At the r2SCAN level, FeRuIr2 [I4/mmm] shows a quadrupole asymmetry parameter for iron of 0.14, a zz component of the Ru electric-field-gradient tensor in its principal axis system of -0.63 ×10²¹ V/m², a quadrupole asymmetry parameter for ruthenium of 0.46, a magnitude of e²qQ/h at the Ru site of 7.05 MHz and a highest zero-field quadrupole resonance frequency of the Ru nuclei of 2.04 MHz.
At the r2SCAN level, the Mössbauer hyperfine parameters of 193Ir in ZrRh2IrB [P4/mmm] shows an Ir Mössbauer ΔEQ of -2.79 mm/s, a zz component of the Ir electric-field-gradient tensor in its principal axis system of -18.1 ×10²¹ V/m² and a quadrupole asymmetry parameter for iridium of 0.00.
According to r2SCAN+rVV10, the Sb(0001)/TiSi2(001) (C54 structure) interface has a work of adhesion (limited to the metal's work of cohesion) of 0.47 J m-2.
At the r2SCAN level, Gd6IrO12 [R-3] shows a zz component of the Ir electric-field-gradient tensor in its principal axis system of 8.24 ×10²¹ V/m² and a quadrupole asymmetry parameter for iridium of 0.00.
According to r2SCAN + SOC, Fr2MnBr6 [Fm-3m] has a MAE per unit volume of 0.0089 MJ/m³ and a magnetic anisotropy energy (MAE) of 0.017 meV per magnetic atom.
According to r2SCAN + SOC, LaMgAuP2 [P3m1] (remark: The undoped crystal's own electrons and holes change the coefficient by 10 μV/K or more up to 10¹⁸ per cm³ at 600 K and up to 10¹⁹ at 900 K, and the second set's often at heavier doping and lower temperature too. Those values hang on the gap, and on giving electrons and holes the same relaxation time. r2SCAN usually makes a gap too narrow. HSE06 gives these bands a gap of 0.81 eV) has a Seebeck coefficient α at 900 K without doping of 7 μV K⁻¹.
According to r2SCAN, the Mössbauer hyperfine parameters of 193Ir in IrPtZn6 [Pmm2] has an Ir Mössbauer ΔEQ of 0.80 mm/s, a zz component of the Ir electric-field-gradient tensor in its principal axis system of 4.53 ×10²¹ V/m² and a quadrupole asymmetry parameter for iridium of 0.96.
At the r2SCAN+rVV10 level, BaIrAs [P213] shows a magnitude of e²qQ/h at the Ir site of 573 MHz and a highest zero-field quadrupole resonance frequency of the Ir nuclei of 287 MHz.
At the r2SCAN + SOC level, α-VIr [Cmmm] shows a MAE per unit volume of 0.35 MJ/m³ and a magnetic anisotropy energy (MAE) of 0.059 meV per magnetic atom.
According to r2SCAN+U, La7AgMn8O23 [Pm] has a minimum manganese–oxygen bond distance d_min of 1.92 Å, a minimum lanthanum–oxygen bond distance d_min of 2.30 Å and a minimum silver–oxygen bond distance d_min of 2.54 Å.
At the r2SCAN with HSE06 band edges level, a Rb_Na center in Rb2NaAl6F21 [C2] (in the growth that favours it most) (remark: By its imaginary polar vibration the perfect crystal would distort at 0 K, and these numbers are for the undistorted form) shows a formation energy with the Fermi level at midgap of 0.72 eV.
According to r2SCAN+rVV10 with HSE06 band edges, the rhombohedral NaYS2(0001)/rhombohedral CrGeTe3(0001) interface has a valence band offset of the film with respect to the substrate of 0.10 eV and a conduction band offset of the film with respect to the substrate of 2.73 eV.
At the r2SCAN level, SrSnIrO6 [P-31c] shows a magnetization M of 0.0 μB per atom.
At the r2SCAN level, CuPtF6 [P-1] shows a hole effective mass at 17° from the normal to the ac plane of 24 m0 and a valence-band hole effective mass at an angle of 14° to a of 36 m0.
According to r2SCAN + SOC, W5Mn [Cmmm] has a MAE per unit volume of 5.37 MJ/m³, a magnetic anisotropy energy (MAE) of 3.1 meV per magnetic atom, an anisotropy field of 49 T, a κ (magnetic hardness) of 9.45 and an upper limit of the energy product of 15 kJ/m³.
At the HSE06 level, a P_Si center in chalcopyrite CdSiAs2 (remark: further charges may be stable) shows a transition level ε(1+/1-) measured from the VBM of 1.24 eV and a transition level ε(1+/1-) measured down from the CBM of 0.19 eV.
At the r2SCAN with HSE06 band edges level, a K_Ba center in BaSrO2 [R-3m] (in the growth that favours it most) shows a formation energy with the Fermi level at midgap of -0.69 eV.
According to r2SCAN+rVV10, SrCuSb2 [P4/nmm] has a luminous transmittance of a 10 nm thick film of 59 %.
According to r2SCAN + SOC, V2MoCr [Imm2] has a MAE per unit volume of 0.10 MJ/m³ and a magnetic anisotropy energy (MAE) of 0.018 meV per magnetic atom.
According to HSE06 + SOC, La2AuP2O [C2/m] has an intrinsic S(300 K) along the σ_max axis of -297 μV K⁻¹ and an intrinsic thermopower along the second most conductive direction at 600 K of 150 μV K⁻¹.
According to r2SCAN+rVV10, K2Hg2CdSe4 [C2/m] has a magnitude of e²qQ/h at the Hg site of 243 MHz and a highest zero-field quadrupole resonance frequency of the Hg nuclei of 126 MHz.
According to HSE06 + SOC, valence-band holes in Ba3Mg2Sb4 [C2/m] has a thermopower at 300 K for a doping level of 1e+21 cm⁻³ of 10 μV K⁻¹.
At the r2SCAN+rVV10 and r2SCAN level, MoO3 [Pc] shows a h⁺ polaron eff. mass of 9.5 m0.
At the r2SCAN+rVV10 level, Fm-3m Co(110) on Pnma LaYO3(001) shows a dipole-induced potential shift at the interface of 2.02 eV.